Calculated properties

formula  system  theory  remark  E(adsorbed products) − E(separated reactants) [eV]
pristine (100) surface of TiN  reaction [C4H12NSi]* + Mo(NtBu)2(NMe2)2 → NMe2* + [C4H12NSi]Mo(NtBu)2(NMe2)* (Mo(NtBu)2(NMe2)2 = bis(tert-butylimido)bis(dimethylamido)molybdenum) at a full inhibitor layer of bis(dimethylamino)dimethylsilane (bound by SiMe2(NMe2)2 → SiC4H12N* + C2H6N*; 1.1 per nm²), 1.78 nm² cell  optB88-vdW//r2SCAN+rVV10  not checked against measurements; other bonds change too  0.73